DFT results

- wurtzite AlN in P63mc, V_{Al}-Zr_{Al} complex, charge -1, spin 1/2, about C1 symmetry, nucleus: Al with 4 N at 1.88 to 1.90 Å, 4.6 Å from the atom with the most spin: HSE06 (remark: the isotropic part lacks core polarization) smallest-magnitude principal value of the ²⁷Al hyperfine tensor 4.28 MHz, principal ²⁷Al hyperfine coupling of second-largest magnitude 4.30 MHz, largest-magnitude principal component of A(²⁷Al) 7.62 MHz